Crystal & System & Method & Remark & Differential reaction energy per molecule from 2.33 to 3.11 molecules/nm² (negative = favorable) [eV] \\
\hline
hydroxylated rutile SnO2(110), with 4.7 terminal OH and 4.7 bridging OH per nm² & ordered monolayer of the aminosilane C12H29NSi (O-H* + R-SiMe2(NMe2) → O-SiMe2R* + HNMe2, R = octyl) & optB88-vdW on rev-vdW-DF2 geometries & not checked against measurements; sensitive to the slab's thickness; a small difference, which magnifies errors & 0.5 \\